Q: What does PW6B95-D3(BJ)//ωB97X-D3(BJ) give for the protonolysis reaction PtCl2(CO)2 + (CH3)3CNH2 → Pt((CH3)3CNH)Cl(CO)2 + HCl in the gas phase (remark: the same calculation in ωB97M-V missed its lab check on transition metals' reaction enthalpies)?
A: The Δ_rH(298 K) is 75.8 kJ/mol.

Task: estimate the PW6B95-D3(BJ)//ωB97X-D3(BJ) result for the gas-phase silylation RhCp(CO)2 + SiH4 → Rh(SiH3)(CO)2 + CpH (remark: not checked against measurements).
Answer: Δ_rH(298 K) 124.6 kJ/mol

Task: estimate the PBE0-D3(BJ)//ωB97X-D3(BJ) result for the gas-phase oxygen transfer Ir(acac)(CO) + N2O → IrO(acac)(CO) + N2 (acac: acetylacetonate) (remark: the same calculation in ωB97M-V missed its lab check on transition metals' reaction enthalpies; strong spin-orbit coupling is left out).
Answer: Δ_rH(298 K) -203.0 kJ/mol

Task: estimate the r2SCAN-D4//ωB97X-D3(BJ) result for the homogeneous gas reaction in which ReCl5 and Si2H6 swap ligands to yield ReHCl4 and SiH3SiH2Cl (remark: not checked against measurements; strong spin-orbit coupling is left out).
Answer: Δ_rH(298 K) -15.9 kJ/mol